{"formula": "Tm2Ti2O7", "sg": "Fd-3m", "case": "interstitial Ti, in the growth that favours it most", "xc": "r2SCAN with HSE06 band edges", "formation energy with Fermi level at valence band top (charge -3) [eV]": 14.59, "formation energy with Fermi level at valence band top (charge -4) [eV]": 18.23}
{"formula": "Cu6SnWS8", "sg": "F-43m", "case": "aluminum replacing tin, in the growth that favours it most", "xc": "r2SCAN with HSE06 band edges", "remark": "further charges may be stable", "formation energy with Fermi level at valence band top (charge -1) [eV]": 0.62}
{"formula": "CsCdAsSe3", "sg": "P21/c", "case": "Cs vacancy, in the growth that favours it most", "xc": "r2SCAN+rVV10 with HSE06 band edges", "remark": "further charges may be stable", "formation energy with Fermi level at valence band top (charge 0) [eV]": 1.37, "formation energy with Fermi level at valence band top (charge -1) [eV]": 1.92}
{"formula": "SrCuScSe2S", "sg": "Cmcm", "case": "hydrogen interstitial, in the growth that favours it most", "xc": "r2SCAN with HSE06 band edges", "formation energy with Fermi level at valence band top (charge +1) [eV]": 1.26, "formation energy with Fermi level at valence band top (charge 0) [eV]": 2.51, "formation energy with Fermi level at valence band top (charge -1) [eV]": 3.52}
{"formula": "DyPS4", "sg": "I41/acd", "case": "native dysprosium interstitial, in the growth that favours it most", "xc": "r2SCAN with HSE06 band edges", "formation energy with Fermi level at valence band top (charge +3) [eV]": -1.82, "formation energy with Fermi level at valence band top (charge +2) [eV]": 0.21, "formation energy with Fermi level at valence band top (charge +1) [eV]": 1.79, "formation energy with Fermi level at valence band top (charge 0) [eV]": 4.78}
{"formula": "2H-CuScO2", "sg": "P63/mmc", "case": "Mg on Cu's site, in the growth that favours it most", "xc": "r2SCAN with HSE06 band edges", "remark": "further charges may be stable", "formation energy with Fermi level at valence band top (charge +1) [eV]": 0.99, "formation energy with Fermi level at valence band top (charge 0) [eV]": 3.57, "formation energy with Fermi level at valence band top (charge -1) [eV]": 6.10}
{"formula": "Sr2MgTeO6", "sg": "C2/m", "case": "nitrogen replacing oxygen, site 8j at 0.02 0.26 0.28, in the growth that favours it most", "xc": "r2SCAN with HSE06 band edges", "formation energy with Fermi level at valence band top (charge +1) [eV]": 2.38, "formation energy with Fermi level at valence band top (charge 0) [eV]": 3.76, "formation energy with Fermi level at valence band top (charge -1) [eV]": 6.13}
{"formula": "brannerite-type zinc metavanadate", "case": "vanadium-site vacancy, in the growth that favours it most", "xc": "r2SCAN with HSE06 band edges", "remark": "further charges may be stable", "formation energy with Fermi level at valence band top (charge +1) [eV]": 4.38, "formation energy with Fermi level at valence band top (charge 0) [eV]": 5.60, "formation energy with Fermi level at valence band top (charge -1) [eV]": 7.06, "formation energy with Fermi level at valence band top (charge -2) [eV]": 9.91, "formation energy with Fermi level at valence band top (charge -4) [eV]": 14.62, "formation energy with Fermi level at valence band top (charge -5) [eV]": 16.89}
{"formula": "Cu2WO4", "sg": "P-1", "case": "sulfur replacing oxygen, site 2i at 0.13 0.66 0.6, in the growth that favours it most", "xc": "r2SCAN with HSE06 band edges", "formation energy with Fermi level at valence band top (charge +1) [eV]": 1.82, "formation energy with Fermi level at valence band top (charge 0) [eV]": 2.04}
{"formula": "Ti2Pd2AlSb", "sg": "I-42d", "case": "O on Sb's site, in the growth that favours it most", "xc": "r2SCAN with HSE06 band edges", "remark": "further charges may be stable", "formation energy with Fermi level at valence band top (charge 0) [eV]": 5.53, "formation energy with Fermi level at valence band top (charge -1) [eV]": 5.87, "formation energy with Fermi level at valence band top (charge -2) [eV]": 6.50, "formation energy with Fermi level at valence band top (charge -3) [eV]": 7.40}
{"formula": "Bi6HfO8(PO4)2", "sg": "C2", "case": "interstitial H, in the growth that favours it most", "xc": "r2SCAN with HSE06 band edges", "formation energy with Fermi level at valence band top (charge +1) [eV]": -1.63, "formation energy with Fermi level at valence band top (charge -1) [eV]": 5.29}
{"formula": "Ta2FePtSn2", "sg": "I-42d", "case": "arsenic replacing tin, in the growth that favours it most", "xc": "r2SCAN with HSE06 band edges", "remark": "further charges may be stable", "formation energy with Fermi level at valence band top (charge +1) [eV]": 0.34, "formation energy with Fermi level at valence band top (charge 0) [eV]": 1.74}